First-principles data

Task: estimate the HSE06 result for the C-C pair (C_B–C_B) in BN (F4̄3m) (charge -1, spin 1/2, about C1 symmetry, nucleus: B with 4 N at 1.49 to 1.59 Å, 2.81 Å from the atom with the most spin) (remark: this charge is never the stable one; in a test radical the isotropic part was over 25% off the all-electron value).
Answer: isotropic ¹¹B hyperfine coupling constant -9.02 MHz and ¹¹B anisotropic hyperfine constant b (A∥ = a + 2b) 1.45 MHz